DFT results

[MACE-MPA-0 (machine-learned potential)] Hf2CSe (space group R3m) (remark: without LO-TO splitting): highest zone-center phonon frequency = 428 cm-1
[DFT-PBEsol] MgRu2ZnGa2 (space group P-3m1) (remark: without LO-TO splitting): highest zone-center phonon frequency = 329 cm-1
[DFT-PBEsol] AgRh2Zn3 (space group Cmmm): volume = 13.7 Å³/atom
[DFT-PBEsol] Al2Pt2Rh (space group P-3m1): bulk modulus = 190 GPa
[DFT-PBEsol] FeMo2 (space group P-3m1), under an applied pressure of 2.5 GPa: volume = 13.8 Å³/atom
[DFT-PBEsol] Al3Ru4W (space group P4/mmm): bulk modulus = 251 GPa
[hybrid DFT (HSE06)] HfHgLaP3 (space group P2_1/m), in the LaHgHfAs3 lattice: calculated band gap = 0.00 eV
[DFT-PBEsol] Hg6MgSe5Te2 (space group R3m): formation energy = -0.29 eV/atom
[DFT-PBEsol] AsGeV6 (space group Pm-3): bulk modulus = 207 GPa
[DFT-PBEsol] Y2Ir3Zn (space group R-3m): lowest optical phonon at the zone centre (negative if imaginary) = 50.84 cm⁻¹, resistivity from phonons at 300 K (in the basal plane) = 64.46 μΩ cm, resistivity from phonons at 300 K (along c) = 42.88 μΩ cm, electron-phonon coupling constant λ = 0.649, electrons' mean free path at 300 K = 2.902 nm
[r2SCAN50+SOC] Cd3HgSeTe3 (space group P3m1): calculated band gap = 2.55 eV
[DFT (r2SCAN)] TiFe2Co2Au (space group Imm2), -1% biaxial strain in the (001) plane (remark: doubtful; without LO-TO splitting): highest zone-center phonon frequency = 340 cm-1